Simulation summary

| Compound | Space group | Case | Functional | Remark | Result |
|---|---|---|---|---|---|
| IrRh<sub>3</sub> | I4/mmm | - | HSE | - | DOS near E<sub>F</sub> (about ±0.4 eV) 0.859 states/eV per atom |
| ordered Ga<sub>0.4</sub>Al<sub>0.6</sub> | R-3m | (10-11) slab, thickness t = 10.0 Å | GGA-PBEsol | - | WF 4.25 eV |
| CsAgCl<sub>3</sub> | I4/mmm | Rb<sub>Cs</sub> defect, 1 in every 6 substituted | vdW-DF2 | - | DOS near E<sub>F</sub> (about ±0.4 eV) 0.280 states/eV per atom |
| CrIr5 | - | (10-10) film, about 12 Å thick ({11-20} on the underlying hexagonal axes), with Rh for the outermost Ir | GGA-PBEsol | - | mean nearest-neighbor separation 2.585 Å; out-of-plane distance between the outermost atoms 10.68 Å; shortest interatomic distance between a substituted site and the remainder of the film 2.532 Å |
| SrMn2C2 | I4/mmm | (100) surface, 7.1 Å film | r²SCAN | - | magnetization M 0.94 μB/atom |
| InGa5P2As4 | Pm | - | GGA-PBEsol | - | CBM effective mass 0.04 mₑ |
| Mn3Fe2Co2 | R3m | (11-20) surface, 4.8 Å film | r²SCAN | - | DOS near E<sub>F</sub> (about ±0.2 eV) 0.814 states/eV per atom; electron spin polarization in an energy window around E<sub>F</sub> -32.57 %; highest spin magnetic moment among all atomic sites 3.822 Bohr magnetons |
| Ta<sub>2</sub>IrAl<sub>3</sub> | P6<sub>3</sub>/mmc | - | r²SCAN | - | a-axis length 5.130 Å; c-axis lattice parameter 8.029 Å; density 11.53 g cm⁻³; mean nearest-neighbor separation 2.630 Å; min. internuclear distance 2.510 Å |
| Au3Sn2Ge2 | C2/m | - | GGA-PBEsol | doubtful: it relaxed to a cell whose proportions differ from the given one's by over 8% | DOS near E<sub>F</sub> (about ±0.2 eV) 0.329 states/eV per atom; Voigt–Reuss–Hill shear modulus 12.98 GPa; VRH Young's modulus 36.91 GPa; ν<sub>H</sub> 0.422; speed of sound (longitudinal, polycrystalline) 2.958 km s⁻¹; transverse acoustic velocity v<sub>T</sub> in polycrystalline form 1.088 km s⁻¹ |
| rock-salt HfN | Fm-3m | Au substituting for Hf, 1 in 27 | PET-OMAD-S (machine-learned potential) | - | substitution energy E<sub>sub</sub> 6.14 eV |
| Pt<sub>3</sub>Au<sub>2</sub>Cu<sub>4</sub> | C2/m | neutral Cu<sub>Pt</sub> defect (next to 3 Au, 6 Cu and 3 Pt), 36-atom supercell | r2SCAN-L | - | DOS near E<sub>F</sub> (about ±0.4 eV) 0.416 states/eV per atom |
| Pb<sub>3</sub>SnSSe<sub>3</sub> | P1 | neutral Se<sub>Sn</sub> defect, 32-atom simulation cell, with respect to the elemental phases | r²SCAN | - | formation energy E<sub>f</sub> 1.84 eV |
| MgZn3Te4 | P3m1 | (11-20) surface, 10.8 Å film | r2SCAN+rVV10 | - | E<sub>vac</sub> − E<sub>VBM</sub> 5.67 eV |
| Si2Se | Cmcm | sheet, 2 layers | HSEsol | - | calculated direct gap E<sub>g</sub>,dir 0.541 eV |
| La8Ag2Al | C2/m | (010) surface, 7.7 Å film | BLYP | doubtful: the cells may differ in a second way, such as a distortion that only some of them made, so their differences needn't come from the stated change | WF 1.68 eV |
| copper germanium selenide | Cmc2<sub>1</sub> | (100) slab, thickness t = 11.7 Å | r2SCAN+D3(BJ)-ATM | - | E<sub>vac</sub> − E<sub>VBM</sub> 4.80 eV |
| ordered Cs<sub>0.5</sub>Rb<sub>0.5</sub>MgBi | P4mm | neutral V<sub>Bi</sub> defect (site 2 of 2), 48-atom simulation cell, with respect to the elemental phases | MS0 | doubtful: it includes the strain energy of another functional's geometry | formation energy E<sub>f</sub> 2.92 eV |
| Pt<sub>9</sub>Zn<sub>2</sub>Sn | P4/mmm | Cu<sub>Pt</sub> defect (site 1 of 4), 1 in every 18 substituted | r²SCAN | - | a-axis length 3.950 Å; c-axis lattice parameter 11.66 Å; average distance from the impurity site to the 12 nearest atoms 2.795 Å; change in cell volume per atom -0.807 % |
| copper niobate | P-1 | - | PBEsol+U | not the ground state | magnetization M 0.11 μB/atom |
| La<sub>4</sub>Sc<sub>4</sub>Ge<sub>4</sub>CN | Cmmm | - | PET-OMAD-S (machine-learned potential) | - | Voigt–Reuss–Hill shear modulus 40.44 GPa; VRH Young's modulus 101.3 GPa; max. Γ phonon freq. (computed cell) 535.8 1/cm; mixing energy relative to La<sub>2</sub>Sc<sub>2</sub>Ge<sub>2</sub>N and La<sub>2</sub>Sc<sub>2</sub>Ge<sub>2</sub>C in the I4/mmm structure -3.331 meV/atom; ν<sub>H</sub> 0.253; speed of sound (longitudinal, polycrystalline) 4.644 km s⁻¹ |
| NbCo | P2/m | - | GGA-PBEsol | - | volume per atom 13.6 Å^3/atom |
| Au<sub>4</sub>Al | P2<sub>1</sub>3 | (001) slab, thickness t = 10.4 Å | N12 | - | WF 4.55 eV |
| V3Al | P4/mmm | Cr substituting for V (9-fold site), 1 in 24 | MACE-MPA-0 (machine-learned potential) | - | substitution energy E<sub>sub</sub> 0.21 eV |
| Cu<sub>3</sub>AsSe<sub>4</sub> | Pmn2<sub>1</sub> | (110) slab, thickness t = 10.1 Å | DFT-LDA | doubtful: it includes the strain energy of another functional's geometry | surface energy per unit area 0.46 J m⁻² |